Compound & Case & Method & Remark & O K-edge σ_abs at peak 1 of 3 [Mb] & σ_peak (O K-edge, 2nd of 3 peaks) [Mb] & σ_peak (O K-edge XAS, peak 3 of 3) [Mb] \\
\hline
InGaZnO4 in the amorphous phase & O atom (of a hydroxyl; neighbours Zn at 1.99 Å (which has 4 O), In at 2.18 Å (6 O), Zn at 2.31 Å (5 O); H at 0.978 Å; 0.98 Å from the defect) at interstitial H (charge +1; as a hydroxyl; nearest metals Zn at 2.3 Å, In at 2.5 Å, Zn at 2.6 Å, Ga at 2.6 Å and Zn at 2.8 Å), broadened by 1 eV, energy scale aligned to the experimental peak of ZnO & LAK with a full core hole on r2SCAN geometries & not checked against measurements; a learned potential made the glass & 1.19 & 0.97 & 0.46 \\